Q: What does PBEsol on HSE06 geometries give for C on N's site next to C on N's site in h-BN (P63/mmc) (at the measured lattice, charge +1, spin 1/2, about C2v symmetry, nucleus: N with 3 B at 1.42 to 1.46 Å, 2.56 Å from the atom with the most spin)?
A: The isotropic hyperfine parameter A_iso of ¹⁴N is 2.18 MHz, the ¹⁴N dipolar HFCC A_dip (A∥ = A_iso + 2A_dip) is 5.85 MHz, the C_Q(¹⁴N) is 1.27 MHz and the Voronoi spin population of the atom is 0.113 electrons.

Task: estimate the r2SCAN on HSE06 geometries result for Hf on Al's site next to S on N's site in wurtzite AlN (P63mc) (charge 0, spin 1, about C3v symmetry, nucleus: N with 3 Al at 1.84 to 1.86 Å and 1 Hf at 2.10 Å, 2.1 Å from the atom with the most spin, mean of 3 alike) (remark: in a test radical the isotropic part was over 25% off the all-electron value).
Answer: isotropic hyperfine parameter A_iso of ¹⁴N 0.00 MHz and ¹⁴N dipolar HFCC A_dip (A∥ = A_iso + 2A_dip) 1.11 MHz

Task: estimate the hybrid DFT (HSE06) result for the P–N complex (P_N–N_i) in wurtzite GaN (P6_3mc, no. 186) (charge 0, spin 1/2, about Cs symmetry, nucleus: N with 1 P at 1.61 Å and 3 Ga at 1.89 to 2.18 Å, part of the defect, 1.61 Å from the atom with the most spin).
Answer: isotropic hyperfine parameter A_iso of ¹⁴N 6.08 MHz, ¹⁴N dipolar HFCC A_dip (A∥ = A_iso + 2A_dip) 8.77 MHz, C_Q(¹⁴N) -2.70 MHz, nuclear quadrupole coupling asymmetry η 0.37, Voronoi spin population of the atom 0.142 electrons and s-projected spin magnetization within the atom's PAW sphere 0.004 electrons

Task: estimate the DD-PBE0 on HSE06 geometries result for the C–Mg complex (C_N–Mg_Si) in beta-N4Si3 (charge 0, spin 1/2, on the N site with 3 Si at a mean 1.73 Å, about C1 symmetry, nucleus: N with 3 Si at 1.73 to 1.74 Å, 2.75 Å from the atom with the most spin).
Answer: isotropic hyperfine parameter A_iso of ¹⁴N 9.96 MHz, ¹⁴N dipolar HFCC A_dip (A∥ = A_iso + 2A_dip) 2.92 MHz, C_Q(¹⁴N) -2.15 MHz and Voronoi spin population of the atom 0.052 electrons

Task: estimate the DD-PBE0 on HSE06 geometries result for the F–F complex (F_O–F_O) in N2OSi2 (Cmc2_1, no. 36) (charge -1, spin 1/2, about Cs symmetry, nucleus: N with 3 Si at 1.72 to 1.77 Å, 1.77 Å from the atom with the most spin, mean of 2 alike) (remark: this charge is never the stable one).
Answer: isotropic hyperfine parameter A_iso of ¹⁴N 17.7 MHz, ¹⁴N dipolar HFCC A_dip (A∥ = A_iso + 2A_dip) 1.69 MHz, C_Q(¹⁴N) -2.51 MHz and Voronoi spin population of the atom 0.040 electrons